DFT results

Q: What does PBEsol give for monoclinic Ca6Si2SO [C2/m] (remark: doubtful: the cell and its end members may not have kept one structure)?
A: The ΔE_mix vs. Imma Ca3SiO and Imma Ca3SiS is 33.13 meV/atom.